Computed values

At the DFT-HSE06 level, Ti substituting for Hf adjacent to In substituting for Hf (TiHf–InHf) in monoclinic hafnium oxide shows a net spin magnetic moment m_s at defect charge 0 of 1 μ_B, a net spin magnetic moment m_s at defect charge -1 of 0 μ_B, a net spin magnetic moment m_s at defect charge -2 of 1 μ_B and a net spin magnetic moment m_s at defect charge -3 of 2 μ_B.